DFT results

crystal  symmetry  system  functional  surface energy γ [J/m2]
PdBaP(11-20) surface  P6$_3$/mmc  t$_{film}$ = 6.2 Å  GGA-PBEsol  0.95